Simulation summary

an optimally tuned hybrid (PBE-based) gives Ca2PI (space group R-3m) a tuned fraction of short-range exact exchange of 26.5 % and a Wannier spread Ω of the orbital used for tuning of 3.05 Å².